Task: estimate the SevenNet-l3i5+D3(BJ) (machine-learned potential) result for ScAl3O6 (space group R3).
Answer: energy of formation -3.19 eV per atom

Task: estimate the DFT-PBEsol result for Li2BiPO6 (space group R3).
Answer: energy of formation -1.71 eV per atom

Q: What does BLYP+D3 give for B3AsSb2 (space group P3m1)?
A: The energy of formation is 0.26 eV per atom.

Task: estimate the DFT-PBE result for Pr3Ni2Si7 (space group Amm2).
Answer: energy of formation -0.63 eV per atom